Calculated properties

The (0001) surface of Hf2Al3C4 [P63/mmc] was studied in r2SCAN, where its surface energy equals 1.69 J/m².
Within HSE06, Ca2PCl [R-3m] is found to have a theoretical least direct gap of 2.55 eV.
HgZn3Te4 [I-42m] (temperature: 600, bands: hse06, carriers: electrons, doping: 19) was studied in AMSET without the carriers' screening of phonons (r²SCAN's bands fitted to HSE06's, with spin-orbit coupling), where its mobility of electrons at 600 K by AMSET equals 261 cm²/(V s), its mobility of electrons at 600 K by AMSET along the second-best axis equals 267 cm²/(V s), its share of polar phonons in the pure crystal's scattering of electrons at 600 K equals 95 %, its rate at which polar phonons scatter electrons in the pure crystal at 600 K equals 54.5 per ps, its mobility with 10¹⁹ electrons per cm³ at 600 K by AMSET equals 180 cm²/(V s) and its conductivity with 10¹⁹ electrons per cm³ at 600 K by AMSET equals 288 S/cm.
CrPt5 [Cmmm] was studied in r²SCAN+rVV10, where its magnetic moment equals 0.00 μB per atom.
Within r2SCAN, Ge5Te6 [C2/c] (temperature: 300) is found to have a lattice thermal conductivity along c at 300 K by the Boltzmann equation in r2SCAN of 0.50 W/(m K).
Ca3MgTe4 [Cmmm] was studied in r²SCAN+rVV10, where its volume equals 30.6 Å³ per atom.
Within r2SCAN, delafossite YCuO2 [R-3m] is found to have a highest vibration at Γ, without the longitudinal shift of 677 cm⁻¹, a strongest Raman line between 120 and 400 cm⁻¹ of 372 cm⁻¹, a scattering efficiency of the strongest Raman line between 120 and 400 cm⁻¹ of 82.9 10⁻⁹ per cm and steradian, a share of the strongest Raman line between 120 and 400 cm⁻¹ in the spectrum's area of 72 % and a scattering efficiency of all the Raman lines between 120 and 400 cm⁻¹, longitudinal ones aside of 82.9 10⁻⁹ per cm and steradian.
MnGaSn [I4/mmm] was studied in r2SCAN, where its shear modulus equals 38 GPa and its Young's modulus equals 96 GPa.